First-principles data

r2SCAN meta-GGA predicts that monoclinic RuFe5La4 (#12) has a volume of 21.4 Å3/atom.
r2SCAN+rVV10 predicts that Y2(CN2)3 (R-3c) has a density of 2.80 g/cm^3 and a cohesive energy E_c of 6.45 eV/atom.